Calculated properties

formula; symmetry; system; method; remark; work function [eV]
Y₅RuIr₄(110) surface; P4/mmm, No. 123; t_film = 9.6 Å; HSE; -; 3.64
Pd₅Ag(010) surface; Cmmm, No. 65; t_film = 5.9 Å; HSE; -; 5.25
Y₄ScAu₅(110) surface; P4/mmm, No. 123; t_film = 9.9 Å; r²SCAN; -; 3.41
Ni₆GeTe₂(100) surface; I4mm, No. 107; t_film = 7.4 Å; optPBE-vdW; -; 4.73
YNi₄Sn₆(001) surface; I4̄2m, No. 121; t_film = 9.3 Å; optPBE-vdW; -; 4.61
CaPuO₄(112̄0) surface; R3̄m, No. 166; t_film = 5.8 Å; GGA-PBEsol; doubtful; 4.17
BaZrPd₂Sb₂(112̄0) surface; P3̄m1, No. 164; t_film = 9.1 Å; optPBE-vdW; -; 3.74
Ti₆Ta₂Mo(0001) surface; P3̄, No. 147; t_film = 8.4 Å; r²SCAN; -; 3.34
Pd₂In(010) surface; Pnma, No. 62; t_film = 8.4 Å; HSE; -; 4.35
VCoSi; Pnma; (001) surface, 10.1 Å film; GGA-PBEsol; -; 4.40
beta-Po(101̄1) surface; -; t_film = 13.1 Å; SG4; -; 4.29
Mo₃IrPt₂(001) surface; P2/m, No. 10; t_film = 13.3 Å; GGA-PBEsol; -; 5.17
ZrAu₂Al₂; -; (100)-oriented film, ~8 Å thick; HSE; -; 4.51
TiVS₃(010) surface; P2₁/m, No. 11; t_film = 9.7 Å; WC; -; 4.83
SrRh2O6; P-31m; (11-20) surface, 7.8 Å film; HSE; doubtful: this k-mesh is coarse for a metal; 6.11
LaIrZn; -; (11-20) film, about 11 Å thick, with Ru for the outermost Ir; HSE03; -; 3.23
RbPdF₆; -; (112̄0)-oriented film, ~8 Å thick, indexed on the ordered crystal's axes; GAM; -; 8.90
AuSn(100) surface; Pnma, No. 62; t_film = 17.3 Å; r²SCAN; -; 4.35
Hf3MoRu2; P4/mmm; (110) surface, 4.5 Å film; GGA-PBEsol; -; 3.98
EuFe₂P₂(101) surface; I4/mmm, No. 139; t_film = 7.1 Å; GGA-PBEsol; -; 4.71
TiIrCoGe; I-4m2; (100) surface, 3.8 Å film; vdW-DF-cx; -; 3.39
La2Sb; P4/nmm; (101) surface, 12.3 Å film; HSE03; -; 2.53
Ta2MoCrN4; P-6m2; (11-20) surface, 7.1 Å film; r²SCAN; -; 4.12
Hf4GePN2; P-6m2; (11-20) surface, 4.9 Å film; HSE; -; 3.50
Fe8Al2Si; C2/m; (100) surface, 15.0 Å film; r²SCAN; doubtful; 4.07
Rh₃In₄(0001) surface; R3̄m, No. 166; t_film = 14.5 Å; HSE12s; doubtful; 4.20
MgSn₂As₂(112̄0) surface; R3̄m, No. 166; t_film = 8.1 Å; GGA-PBEsol; -; 4.58
Mg2LaSnGe; -; (100) film, about 9 Å thick, with Al for the outermost Mg; GGA-PBEsol; -; 3.33
Sr₂IrGa₂(010) surface; C2/m, No. 12; t_film = 8.7 Å; GGA-PBEsol; -; 3.08
BiMnO3; Pnma; (100) surface, 11.2 Å film; LDA; doubtful; 4.83
MgCoAs(110) surface; Pnma, No. 62; t_film = 5.0 Å; PBEsol+SOC; -; 4.06
BaMgAl₂Si(100) surface; Imm2, No. 44; t_film = 9.0 Å; r2SCAN+D3(BJ); -; 3.04